DFT results

HSE06 gives Au6InSb in Pmm2, orthorhombic (+3% uniaxial deformation along [100], cell otherwise fixed) a calculated VBM–CBM gap of 0.00 eV. r2SCAN gives ZrRuSi in Pnma, orthorhombic an average DOS within approximately ±0.4 eV of the Fermi level of 0.434 states/eV per atom and an E − E(P-62m) of 10.55 meV atom⁻¹. LDA gives ZrCuF6 in Fm-3m (on the lattice of ZrAuF6) a spin polarization near the Fermi level of -100 % and a largest local spin magnetic moment μ_spin of 0.746 μB. LDA gives Sn2Se3 in R-3m, rhombohedral (cell parameters taken from Sn2Te3) (remark: doubtful) an average DOS within approximately ±0.2 eV of the Fermi level of 0.261 states/eV per atom. PBE0 gives bromoform (CHBr3) in P63, hexagonal (pressurized to 2 GPa) a calculated VBM–CBM gap of 5.69 eV. PBEsol predicts that NbCoNiCu in Pmmm, orthorhombic (remark: without LO-TO splitting) has a maximum zone-center phonon frequency (no LO-TO splitting) of 254 1/cm. r2SCAN gives Ti2TaMoC3 in P-1 (P-1 order with 80% unlike pairs) an average DOS within approximately ±0.4 eV of the Fermi level of 0.416 states/eV per atom. r²SCAN+rVV10 gives MoZrSnSe6 in P312, trigonal a calculated VBM–CBM gap of 0.00 eV. HSE06 predicts that TaRu3 in Pm-3m, cubic has a bulk modulus B of 315 GPa. r²SCAN+rVV10 gives Ti2PtAl3 in Cmmm (+4.5% shear strain between [100] and [010]) an average DOS within approximately ±0.2 eV of the Fermi level of 0.615 states/eV per atom. r2SCAN predicts that Nb6MoRu in Pmmm has a density of 9.182 g/cm^3 and a mean nearest-neighbour distance of 2.794 angstrom. HSE06+BSE gives SrBi2SnO6 in R3 a lowest direct exciton binding energy of 0.465 eV, an EX (lowest bright state) of 3.792 eV and a refractive index at λ = 589 nm from the Bethe–Salpeter equation of 2.492. HSE06+D3(BJ) predicts that C6H6N4O2 in P-1 (+2% biaxial strain in the (100) plane, other dimensions held) has a calculated VBM–CBM gap of 3.90 eV. r²SCAN+rVV10 predicts that CrPt4PdP in P4/mmm, tetragonal has an average DOS within approximately ±0.2 eV of the Fermi level of 0.702 states/eV per atom, a spin polarization near the Fermi level of 77.66 % and a largest local spin magnetic moment μ_spin of 3.429 μB. HSE06 predicts that Pb4CdS5 in Immm, orthorhombic (cell parameters taken from Pb4CdSe5) has a mean nearest-neighbour distance of 2.906 angstrom and a mean distance between the sulfur site and the 6 closest atoms of 3.044 angstrom. PET-OMat-S (machine-learned potential) predicts that Pb2Si11C in Imm2 has an E_f of 0.34 eV per atom.